According to HSE06, rhombohedral MgZnSe2 (space group #166) has a bulk modulus B of 72 GPa.
According to optB86b-vdW, cubic ZrIrAuIn (space group #216) has a lowest q = 0 optical phonon frequency ν_opt (minus sign if imaginary) of 56.37 cm⁻¹.